{"compound": "amorphous Si3N4 surface with 4.3 NH2 nm⁻² and 4.3 NH nm⁻²", "system": "reaction [C5H7O2]* + Mo(NtBu)2(NMe2)2 → NMe2* + [C5H7O2]Mo(NtBu)2(NMe2) (Mo(NtBu)2(NMe2)2 = bis(tert-butylimido)bis(dimethylamido)molybdenum) at a full inhibitor layer of acetylacetone (enol) (bound by Hacac + NH2* → C5H7O2* + NH3; 3.4 per nm²), less one molecule per cell,, 1.16 nm² slab cell, gas phase at 10 Pa", "method": "transition-state theory on HSE06-D3(BJ)//r²SCAN+rVV10", "remark": "not checked against measurements; crowded by its periodic images; from a constrained structure, not a true saddle; its edge-sharing tetrahedra may be unusually reactive; one patch of a glass that a learned potential made; the slab has a lower form; with estimated vibrations", "lg(k/s⁻¹) for the reaction starting from the adsorbed state, 250 °C": -35.4}
{"compound": "amorphous SiO2 with 4.1 OH per nm²", "system": "reaction O-H* + Ge2H6 → O-GeH3* + GeH4, 1.45 nm² cell, gas at 10 Pa", "method": "transition-state theory on rev-vdW-DF2//r²SCAN+rVV10", "remark": "this method missed its lab check on sticking probabilities; one patch of a glass that a learned potential made; the slab has a lower form; with estimated vibrations", "lg(k/s⁻¹) for the reaction starting from the adsorbed state, 250 °C": -7.1}
{"compound": "non-crystalline Al2O3 with 7.2 surface OH groups per square nanometer", "system": "reaction MoCl5 → MoCl4* + Cl* at a full inhibitor layer of 1-octanethiol (bound by OctSH + OH* → C8H17S* + H2O; 4.5 per nm²), 1.11 nm² slab cell, gas phase at 10 Pa", "method": "transition-state theory on HSE06-D3(BJ)//r²SCAN+rVV10", "remark": "not checked against measurements; from a constrained structure, not a true saddle; its electronic state is in doubt; one patch of a glass that a learned potential made; the slab has a lower form; with estimated vibrations", "lg(k/s⁻¹) for the reaction starting from the adsorbed state, 400 °C": -8.6}
{"compound": "clean W(110) surface", "system": "reaction Hf(OtBu)4 → Hf(OtBu)3* + OtBu* (Hf(OtBu)4 = tetrakis(tert-butoxo)hafnium) at a full inhibitor layer of (dimethylamino)trimethylsilane (bound by SiMe3(NMe2) → SiC5H14N* + ½ H2; 2.0 per nm²), 1.48 nm² slab cell, gas phase at 10 Pa", "method": "transition-state theory on optB88-vdW//r²SCAN+rVV10", "remark": "not checked against measurements; from a constrained structure, not a true saddle; the inhibitors move aside, over an unknown barrier; with estimated vibrations", "lg(k/s⁻¹) for the reaction starting from the adsorbed state, 250 °C": -27.0}
{"compound": "non-crystalline Ta2O5 with 4.7 surface OH groups per square nanometer", "system": "reaction MoOF4 → MoOF3* + F*, 1.27 nm² slab cell, gas phase at 10 Pa", "method": "transition-state theory on ωB97M-V//r²SCAN+rVV10", "remark": "r2SCAN+rVV10 missed its lab check on sticking probabilities; includes a surface proton's move; one patch of a glass that a learned potential made; the slab has a lower form; with estimated vibrations", "lg(k/s⁻¹) for the reaction starting from the adsorbed state, 250 °C": 7.8}
{"compound": "amorphous TiO2 with 4.1 OH per nm²", "system": "reaction MoCl5 → MoCl4* + Cl* at a full inhibitor layer of butanethiol (bound by BuSH + OH* → C4H9S* + H2O; 2.7 per nm²), 1.46 nm² cell, gas at 10 Pa", "method": "transition-state theory on HSE06-D3(BJ)//r²SCAN+rVV10", "remark": "not checked against measurements; from a constrained structure, not a true saddle; one patch of a glass that a learned potential made; with estimated vibrations", "lg(k/s⁻¹) for the reaction starting from the adsorbed state, 400 °C": 5.3}
{"compound": "clean TiN (100) facet", "system": "reaction IMe → C5H7N2* + H* (by C-H scission, with the H going to the surface's N; IMe = 1,3-dimethylimidazol-2-ylidene), 1.16 nm² slab cell, gas phase at 10 Pa", "method": "transition-state theory on optB88-vdW//r²SCAN+rVV10", "remark": "r2SCAN+rVV10 missed its lab check on sticking probabilities; with estimated vibrations", "lg(k/s⁻¹) for the reaction starting from the adsorbed state, 250 °C": 2.9}
{"compound": "clean Ru(0001) surface", "system": "reaction Ta(NMe2)5 → Ta(NMe2)4* + NMe2* (Ta(NMe2)5 = pentakis(dimethylamido)tantalum) at a full inhibitor layer of (dimethylamino)trimethylsilane (bound by SiMe3(NMe2) → SiC5H14N* + ½ H2; 1.9 per nm²), 1.57 nm² slab cell, gas phase at 10 Pa", "method": "transition-state theory on optB88-vdW//r²SCAN+rVV10", "remark": "not checked against measurements; the inhibitors move aside, over an unknown barrier; with estimated vibrations", "lg(k/s⁻¹) for the reaction starting from the adsorbed state, 250 °C": -13.1}
{"compound": "Si(100)-(2×1) with one Si–NH2 and one Si–H per dimer and all Si–NH2 sites along the same edge of the row", "system": "reaction Si-H* + SiMe3(NMe2) → Si-SiMe3* + HNMe2 (SiMe3(NMe2) = (dimethylamino)trimethylsilane), 1.18 nm² slab cell, gas phase at 10 Pa", "method": "transition-state theory on optB88-vdW//r²SCAN+rVV10", "remark": "r2SCAN+rVV10 missed its lab check on sticking probabilities; a higher saddle may lie on the way; the saddle covers only part of the step; with estimated vibrations", "lg(k/s⁻¹) for the reaction starting from the adsorbed state, 250 °C": -4.8}
{"compound": "amorphous HfO2 with 6.7 OH per nm²", "system": "reaction O-[C4H12NSi]* + Hf(MeCp)2Me(OMe) → O-Hf(MeCp)2(OMe)* + [C4H12NSi]Me (Hf(MeCp)2Me(OMe) = methoxo(methyl)bis(methylcyclopentadienyl)hafnium) at a full inhibitor layer of bis(dimethylamino)dimethylsilane (bound by SiMe2(NMe2)2 + H* → SiC4H12N* + C2H7N; 1.7 per nm²), 1.19 nm² cell, gas at 10 Pa", "method": "transition-state theory on rev-vdW-DF2//r²SCAN+rVV10", "remark": "not checked against measurements; from a constrained structure, not a true saddle; one patch of a glass that a learned potential made; other bonds change too; with estimated vibrations", "lg(k/s⁻¹) for the reaction starting from the adsorbed state, 250 °C": -26.4}
{"compound": "clean Cu(111) surface", "system": "reaction [CH3S]* + Ru(EtCp)2 → EtCp* + [CH3S]Ru(EtCp) (Ru(EtCp)2 = bis(ethylcyclopentadienyl)ruthenium) at a full inhibitor layer of methanethiol (bound by MeSH → CH3S* + ½ H2; 6.1 per nm²), less one molecule per cell,, 1.48 nm² slab cell, gas phase at 10 Pa", "method": "transition-state theory on optB88-vdW//r²SCAN+rVV10", "remark": "not checked against measurements; a lower path may exist; from a constrained structure, not a true saddle; the products lie above the transition state; with estimated vibrations", "lg(k/s⁻¹) for the reaction starting from the adsorbed state, 250 °C": -11.2}
{"compound": "clean Mo(110) surface", "system": "reaction Mo(CO)6 → Mo(CO)5* + CO* at a full inhibitor layer of pyrrole (bound by pyrrole → C4H4N* + ½ H2; 4.6 per nm²), 1.54 nm² slab cell, gas phase at 10 Pa", "method": "transition-state theory on optB88-vdW//r²SCAN+rVV10", "remark": "not checked against measurements; a structure isn't fully relaxed; from a constrained structure, not a true saddle; with estimated vibrations", "lg(k/s⁻¹) for the reaction starting from the adsorbed state, 250 °C": -27.9}
{"compound": "model native oxide of W: a-WO3, 4.1 OH nm⁻²", "system": "reaction [C2H5O]* + MoO2Cl2 → Cl* + [C2H5O]MoO2Cl at a full inhibitor layer of ethanol (bound by EtOH + OH* → C2H5O* + H2O; 3.4 per nm²), less one molecule per cell,, 1.46 nm² slab cell, gas phase at 10 Pa", "method": "transition-state theory on ωB97M-V//r²SCAN+rVV10", "remark": "not checked against measurements; from a constrained structure, not a true saddle; one patch of a glass that a learned potential made; the true top may be higher; with estimated vibrations", "lg(k/s⁻¹) for the reaction starting from the adsorbed state, 400 °C": 5.3}
{"compound": "hydroxylated ZrO2(-111) in the monoclinic phase, with 4.5 bridging OH/nm²", "system": "reaction O-H* + HfCl4 → O-HfCl3* + HCl at a full inhibitor layer of butanal (bound by butanal + H* → C4H9O*; 3.0 per nm²), 1.33 nm² slab cell, gas phase at 10 Pa", "method": "transition-state theory on rev-vdW-DF2//r²SCAN+rVV10", "remark": "not checked against measurements; a lower path may exist; from a constrained structure, not a true saddle; the top may be a constrained point on the way into the layer; with estimated vibrations", "lg(k/s⁻¹) for the reaction starting from the adsorbed state, 250 °C": 0.6}